Calculated properties

| Formula | Space group | System | Theory | Result | lab value |
|---|---|---|---|---|---|
| Sb2O5 | #43 | under biaxial strain of +2% in the (001) plane | r²SCAN | lowest zone-center optical phonon frequency (negative if imaginary) 91.39 cm-1; relative permittivity εr (electronic contribution, averaged over directions) 4.063; mean long-wavelength refractive index 2.016 | unstrained Sb2O5 (phase not stated): refractive index 2 (mean index) |
| Mo2PtNi | Pmm2 | - | EAM (force field) | bulk modulus B0 132 GPa | - |